First-principles data

crystal; system; functional; remark; result
missing oxygen atom in amorphous In-Ga oxide with an In-to-Ga atomic ratio of 1:5; 180-atom sample no. 4; HSE06 + transition-state theory with r²SCAN prefactors; "a learned potential made the glass; not checked against measurements; corrected for the glass's own relaxation"; "log₁₀ Dq (cm² s⁻¹), q = +2, at 100 °C -17.0; log₁₀ Dq (cm² s⁻¹), q = +2, at 200 °C -13.6; log₁₀ Dq (cm² s⁻¹), q = +2, at 300 °C -11.4; log₁₀ Dq (cm² s⁻¹), q = +2, at 400 °C -9.8"
oxygen vacancy in amorphous In–Ga–Zn–O (In:Ga:Zn = 1:1:2); 162-atom sample no. 6; HSE06 + transition-state theory with r²SCAN prefactors; "a learned potential made the glass; not checked against measurements"; "log₁₀ Dq (cm² s⁻¹), q = +2, at 100 °C -15.9; log₁₀ Dq (cm² s⁻¹), q = +2, at 200 °C -12.8; log₁₀ Dq (cm² s⁻¹), q = +2, at 300 °C -10.9; log₁₀ Dq (cm² s⁻¹), q = +2, at 400 °C -9.5"
missing oxygen atom in amorphous Ga-Zn oxide with an Ga-to-Zn atomic ratio of 1:1; 162-atom sample no. 1; r²SCAN + transition-state theory; "a learned potential made the glass; not checked against measurements"; "log₁₀ Dq (cm² s⁻¹), q = +2, at 100 °C -24.5; log₁₀ Dq (cm² s⁻¹), q = +2, at 200 °C -19.4; log₁₀ Dq (cm² s⁻¹), q = +2, at 300 °C -16.0; log₁₀ Dq (cm² s⁻¹), q = +2, at 400 °C -13.7"
H_i in low-density a-InGaZnO₄ (ρ = 4.75 g/cm³); 168-atom sample no. 7; HISS + transition-state theory with r²SCAN prefactors; "a learned potential made the glass; the activation energy is too high, to judge by measurements"; "log₁₀ Dq (cm² s⁻¹), q = +1, at 100 °C -23.6; log₁₀ Dq (cm² s⁻¹), q = +1, at 200 °C -18.9; log₁₀ Dq (cm² s⁻¹), q = +1, at 300 °C -15.8; log₁₀ Dq (cm² s⁻¹), q = +1, at 400 °C -13.7"
interstitial H in amorphous In-Zn-O with an In/Zn atomic ratio of 2/1; mean over samples; HISS + transition-state theory with r²SCAN prefactors; "a learned potential made the glass; the activation energy is too high, to judge by measurements"; "log10 defect diffusivity (cm²/s), 100 °C, EF at conduction band minimum, trapping at q = -1 -19.9; log10 defect diffusivity (cm²/s), 200 °C, EF at conduction band minimum, trapping at q = -1 -16.0; log10 defect diffusivity (cm²/s), 300 °C, EF at conduction band minimum, trapping at q = -1 -13.4; log10 defect diffusivity (cm²/s), 400 °C, EF at conduction band minimum, trapping at q = -1 -11.6"
an O vacancy in amorphous In-Ga-Zn oxide (In:Ga:Zn = 4:2:3); 168-atom sample no. 6; HSE06 + transition-state theory with r²SCAN prefactors; "a learned potential made the glass; not checked against measurements; corrected for the glass's own relaxation"; "log10 defect diffusivity (cm²/s), 100 °C, EF at conduction band minimum, trapping at q = 0 -17.6; log10 defect diffusivity (cm²/s), 200 °C, EF at conduction band minimum, trapping at q = 0 -13.9; log10 defect diffusivity (cm²/s), 300 °C, EF at conduction band minimum, trapping at q = 0 -11.7; log10 defect diffusivity (cm²/s), 400 °C, EF at conduction band minimum, trapping at q = 0 -10.2"
missing oxygen atom in amorphous In-Ga oxide with an In-to-Ga atomic ratio of 1:1; 180-atom sample no. 1; HSE06 (relaxed in HSE06) + transition-state theory with r²SCAN prefactors; "a learned potential made the glass; not checked against measurements; the highest saddle's energy is only estimated"; "log10 defect diffusivity (cm²/s), 100 °C, EF at conduction band minimum, trapping at q = 0 -20.5; log10 defect diffusivity (cm²/s), 200 °C, EF at conduction band minimum, trapping at q = 0 -16.5; log10 defect diffusivity (cm²/s), 300 °C, EF at conduction band minimum, trapping at q = 0 -14.0; log10 defect diffusivity (cm²/s), 400 °C, EF at conduction band minimum, trapping at q = 0 -12.2"
interstitial H in amorphous In-Ga-Zn oxide (In:Ga:Zn = 4:1:1); mean over samples; HSE06 + transition-state theory with r²SCAN prefactors; "a learned potential made the glass; the activation energy is too high, to judge by measurements"; "log₁₀ Dq (cm² s⁻¹), q = +1, at 100 °C -19.5; log₁₀ Dq (cm² s⁻¹), q = +1, at 200 °C -15.6; log₁₀ Dq (cm² s⁻¹), q = +1, at 300 °C -13.1; log₁₀ Dq (cm² s⁻¹), q = +1, at 400 °C -11.3"
interstitial H in amorphous In-Ga-Zn-O with an In:Ga:Zn atomic ratio of 1:3:2; 168-atom sample no. 8; r²SCAN + transition-state theory; "a learned potential made the glass; the activation energy is too high, to judge by measurements"; "log₁₀ Dq (cm² s⁻¹), q = +1, at 100 °C -17.0; log₁₀ Dq (cm² s⁻¹), q = +1, at 200 °C -13.7; log₁₀ Dq (cm² s⁻¹), q = +1, at 300 °C -11.6; log₁₀ Dq (cm² s⁻¹), q = +1, at 400 °C -10.1"
oxygen vacancy in amorphous In–Ga–Zn–O (In:Ga:Zn = 1:3:6); 154-atom sample no. 3; HSE06 (relaxed in HSE06) + transition-state theory with r²SCAN prefactors; "a learned potential made the glass; not checked against measurements"; "log₁₀ Dq (cm² s⁻¹), q = +2, at 100 °C -21.6; log₁₀ Dq (cm² s⁻¹), q = +2, at 200 °C -17.2; log₁₀ Dq (cm² s⁻¹), q = +2, at 300 °C -14.4; log₁₀ Dq (cm² s⁻¹), q = +2, at 400 °C -12.4"
an O vacancy in amorphous In-Zn oxide (In:Zn = 5:1); mean over samples; HSE06 (relaxed in HSE06) + transition-state theory with r²SCAN prefactors; "a learned potential made the glass; not checked against measurements"; "log10 defect diffusivity (cm²/s), 100 °C, EF at conduction band minimum, trapping at q = 0 -17.1; log10 defect diffusivity (cm²/s), 200 °C, EF at conduction band minimum, trapping at q = 0 -13.8; log10 defect diffusivity (cm²/s), 300 °C, EF at conduction band minimum, trapping at q = 0 -11.6; log10 defect diffusivity (cm²/s), 400 °C, EF at conduction band minimum, trapping at q = 0 -10.1"
missing oxygen atom in amorphous In-Ga oxide with an In-to-Ga atomic ratio of 2:1; mean over samples; HSE06 (relaxed in HSE06) + transition-state theory with r²SCAN prefactors; "a learned potential made the glass; not checked against measurements"; "log10 defect diffusivity (cm²/s), 100 °C, EF at conduction band minimum, trapping at q = 0 -18.7; log10 defect diffusivity (cm²/s), 200 °C, EF at conduction band minimum, trapping at q = 0 -15.0; log10 defect diffusivity (cm²/s), 300 °C, EF at conduction band minimum, trapping at q = 0 -12.5; log10 defect diffusivity (cm²/s), 400 °C, EF at conduction band minimum, trapping at q = 0 -10.8"
interstitial H in amorphous Ga-Zn-O with an Ga/Zn atomic ratio of 2/1; mean over samples; HISS + transition-state theory with r²SCAN prefactors; "a learned potential made the glass; the activation energy is too high, to judge by measurements"; "log₁₀ Dq (cm² s⁻¹), q = +1, at 100 °C -19.7; log₁₀ Dq (cm² s⁻¹), q = +1, at 200 °C -15.8; log₁₀ Dq (cm² s⁻¹), q = +1, at 300 °C -13.2; log₁₀ Dq (cm² s⁻¹), q = +1, at 400 °C -11.4"
oxygen vacancy in amorphous In–Ga–Zn–O (In:Ga:Zn = 1:4:1); 174-atom sample no. 6; r²SCAN + transition-state theory; "a learned potential made the glass; not checked against measurements"; "log10 defect diffusivity (cm²/s), 100 °C, EF at conduction band minimum, trapping at q = 0 -22.5; log10 defect diffusivity (cm²/s), 200 °C, EF at conduction band minimum, trapping at q = 0 -18.1; log10 defect diffusivity (cm²/s), 300 °C, EF at conduction band minimum, trapping at q = 0 -15.3; log10 defect diffusivity (cm²/s), 400 °C, EF at conduction band minimum, trapping at q = 0 -13.3"
missing oxygen atom in amorphous In-Zn oxide with an In-to-Zn atomic ratio of 1:5; mean over samples; HSE06 + transition-state theory with r²SCAN prefactors; "a learned potential made the glass; not checked against measurements"; "log10 defect diffusivity (cm²/s), 100 °C, EF at conduction band minimum, trapping at q = 0 -18.3; log10 defect diffusivity (cm²/s), 200 °C, EF at conduction band minimum, trapping at q = 0 -14.7; log10 defect diffusivity (cm²/s), 300 °C, EF at conduction band minimum, trapping at q = 0 -12.3; log10 defect diffusivity (cm²/s), 400 °C, EF at conduction band minimum, trapping at q = 0 -10.6"
oxygen vacancy in amorphous In–Ga–Zn–O (In:Ga:Zn = 1:2:1); 171-atom sample no. 5; HSE06 + transition-state theory with r²SCAN prefactors; "a learned potential made the glass; not checked against measurements; corrected for the glass's own relaxation"; "log₁₀ Dq (cm² s⁻¹), q = +2, at 100 °C -22.4; log₁₀ Dq (cm² s⁻¹), q = +2, at 200 °C -17.9; log₁₀ Dq (cm² s⁻¹), q = +2, at 300 °C -15.0; log₁₀ Dq (cm² s⁻¹), q = +2, at 400 °C -12.9"